Calculated properties

Crystal  Space group  System  Theory  Remark  Result
ordered Sn₀.₅Ge₀.₅Si₂N₄  Pm  +1% uniaxial strain along [100], other dimensions held  mBJ  -  effective mass of electrons 0.50 mₑ
rhombohedral bismuth ferrite  R3c  +2% biaxial strain in the (11-20) plane, other dimensions held  HISS  -  effective mass of electrons 1.87 mₑ
WHf₄N₄  I4/m  -  BLYP  doubtful: it includes the strain energy of another functional's geometry  formation energy from the elements -1.5 eV atom⁻¹
A15 V3Ir  Pm-3n  +2.4% biaxial strain in the (110) plane  r2SCAN  -  ρ_calc 10.31 g cm⁻³; mean distance to the closest neighbouring atom 2.456 Å; shortest V nearest-neighbour distance 2.380 Å; longest V–X distance (X = first-shell neighbor) 2.989 Å; strain perpendicular to the (110) plane -1.839 %
Ga₄AgNi  P4/mmm  -  WC  -  average DOS within approximately ±0.2 eV of the Fermi level 0.364 states/eV per atom
Ni10HgAu  C2/m  +4.5% shear strain between [010] and [100]  SevenNet-l3i5 (machine-learned potential)  -  strain energy 6.945 meV per atom; tangential stress 4.072 GPa
HfMn2Cu  P4/mmm  -  PBEsol  -  average DOS within approximately ±0.2 eV of the Fermi level 1.060 states/eV per atom; Fermi-surface average of vF 2.422 10⁵ m/s; spin polarisation in the vicinity of the Fermi level -52.29 %; elastic stiffness c11 142.1 GPa; elastic stiffness c12 145.0 GPa; elastic stiffness c13 80.58 GPa
Al₇P₆Sb  R3m  -  PET-OMat-S (machine-learned potential)  -  bulk modulus B 75 GPa
AlW₂C  P6₃/mmc  -  HSE06  -  elastic stiffness c33 409.3 GPa; elastic stiffness c44 142.4 GPa; Poisson's ratio (Hill) 0.263; polycrystalline longitudinal sound velocity 5.630 km s⁻¹; aggregate shear-wave velocity VS 3.193 km s⁻¹; θD from elastic constants 448.0 K
Cs4RbKP2  P-62m  -  HSE06  -  ρ_calc 3.440 g cm⁻³; mean distance to the closest neighbouring atom 3.590 Å; unit-cell parameter a 10.29 Å; c-axis lattice parameter 11.33 Å; avg. NN distance at the P site (11 neighbors) 3.760 Å
ZnHg₂SnTe₄  R3m  -  r2SCAN  -  V/N 28 A^3/atom
Ni₄Zr₂HfGe₂Si₂  Immm  -  HSEsol  -  theoretical band-gap energy 0.0 eV